First-principles data

compound  symmetry  system  theory  remark  result  expt.
ordered Ge₀.₂₅Si₀.₇₅  No. 115  -  r2SCAN+rVV10  -  theoretical density 3.16 g cm⁻³; energy above the convex hull of competing phases 7 meV per atom; energy of cohesion 4.62 eV per atom  -
MoSi₆₂As  No. 160  -  DFT (r2SCAN)  -  volume per atom 20.3 Å³ per atom  -
Sr₅Rh₁₆O₃₂  No. 8  -  DFT (r2SCAN)  -  bulk elastic modulus 72 GPa  -
Ti₅Si  No. 155  (022̄1) slab  DFT (r2SCAN)  -  E_surf 2.13 J/m2  -
WSi₂  No. 70  -  DFT (r2SCAN)  -  theoretical density 9.92 g cm⁻³; energy above the convex hull of competing phases 26 meV per atom; energy of cohesion 6.05 eV per atom; density of states at the Fermi level 0.04 per eV per atom  WSi2 (C11b, I4/mmm): density = 9870 kg/m³
Y₄Pt₉Al₂₄  No. 12  -  DFT (r2SCAN)  -  theoretical density 7.33 g cm⁻³; energy above the convex hull of competing phases -102 meV per atom; energy of cohesion 5.15 eV per atom; density of states at the Fermi level 0.19 per eV per atom  -
ordered Mg₀.₈Zn₀.₂O  No. 139  (110) slab  the study of adsorption in HSE06+D4 (starting from r2SCAN's structures)  at this coverage  ΔE_H* (HSE06+D4) 1.47 eV  -
PoO₂  No. 61  element: O  DFT (r2SCAN)  -  surface oxygen vacancy formation energy 2.72 eV  -
BaMgCu  No. 129  (001) slab  DFT (r2SCAN)  -  work function 2.15 eV  -
V₂MoO₈  No. 35  -  hybrid DFT (HSE06)  -  calculated minimum direct band gap 2.61 eV; calculated band gap with SOC 2.12 eV  -
half-Heusler VFeSb  -  (331) slab  r2SCAN+rVV10  -  E_surf 1.89 J/m2  -
ScMgPt₂  No. 225  -  DFT (r2SCAN)  -  volume per atom 16.6 Å³ per atom  -